{"compound": "In2Al5Sb7", "space_group": "R3m, No. 160", "method": "DFT-PBEsol", "electron band mass [mₑ]": 0.06}
{"compound": "Ti4CP2N", "space_group": "P-3m1, No. 164", "method": "DFT-PBEsol", "stiffness matrix element C33 [GPa]": 383.6, "stiffness matrix element C44 [GPa]": 193.1, "VRH Poisson's ratio": 0.246, "longitudinal wave velocity of the polycrystalline aggregate [km s⁻¹]": 8.795, "shear sound speed (polycrystalline) [km s⁻¹]": 5.102, "ΘD (elastic) [K]": 735.5}
{"compound": "IrCd2", "space_group": "Fm-3m, No. 225", "method": "DFT (LDA)", "ΔEf [eV atom⁻¹]": 0.35}
{"compound": "Ga5Al3TeSe7", "space_group": "P3m1, No. 156", "system": "(0001) plane strained biaxially by -0.75%", "method": "HISS+SOC", "computed smallest valence-to-conduction band gap at the same k-point [eV]": 1.360}
{"compound": "ZrPd5Ga", "space_group": "P4/mmm, No. 123", "method": "r2SCAN+SOC", "mean density of states in a window of roughly ±0.2 eV centred on EF [states/eV per atom]": 0.162}
{"compound": "L12 Pt3Ag", "space_group": "Pm-3m", "system": "+1.6% uniaxial strain along [001]", "method": "rVV10", "remark": "without LO-TO splitting", "maximum zone-center phonon frequency (no LO-TO splitting) [cm^-1]": 188}
{"compound": "KSrRhF6", "space_group": "P312, No. 149", "system": "(11-20) plane strained biaxially by +0.5%", "method": "DFT-PBEsol", "strain energy per atom [meV atom⁻¹]": 0.150, "direction-averaged in-plane stress σip (positive for tension) [GPa]": 0.292}
{"compound": "Sr4SeS5", "space_group": "Cm, No. 8", "method": "DFT (r2SCAN)", "lowest Γ-point phonon frequency excluding acoustic modes (imaginary reported as negative) [cm^-1]": 53.77, "orientationally averaged electronic relative permittivity εr,∞": 5.770, "isotropically averaged refractive index n(λ → ∞)": 2.402}
{"compound": "In6N2P2SbAs", "space_group": "P1, No. 1", "method": "hybrid DFT (HSE06)", "computed band gap [eV]": 0.00}
{"compound": "AgIr2Sn2", "space_group": "P-3m1", "method": "hybrid DFT (HSE06)", "mean density of states in a window of roughly ±0.2 eV centred on EF [states/eV per atom]": 0.420}
{"compound": "LaCo2SbAs", "space_group": "Fmm2, No. 42", "method": "HSE12s", "remark": "doubtful: it relaxed to a cell whose proportions differ from the given one's by over 8%", "volume [Å³ per atom]": 21.2}
{"compound": "BaSr3N4Cl2", "space_group": "P1", "method": "DFT-PBEsol", "computed band gap [eV]": 0.00}
{"compound": "InAl4N3As2", "space_group": "R3m", "method": "DFT (r2SCAN)", "remark": "without LO-TO splitting", "maximum zone-center phonon frequency (no LO-TO splitting) [cm^-1]": 718}
{"compound": "Nb2NiAl3", "space_group": "R-3m", "method": "DFT (r2SCAN)", "volume [Å³ per atom]": 14.8}
{"compound": "Y2SeS", "space_group": "R3m, No. 160", "method": "hybrid DFT (HSE06)", "mean density of states in a window of roughly ±0.4 eV centred on EF [states/eV per atom]": 0.169}
{"compound": "ZrNbSn2Sb2", "space_group": "P4mm, No. 99", "method": "DFT-PBEsol", "stiffness matrix element C33 [GPa]": 225.1, "stiffness matrix element C44 [GPa]": 61.14, "VRH Poisson's ratio": 0.234, "longitudinal wave velocity of the polycrystalline aggregate [km s⁻¹]": 4.908, "shear sound speed (polycrystalline) [km s⁻¹]": 2.894, "ΘD (elastic) [K]": 339.2}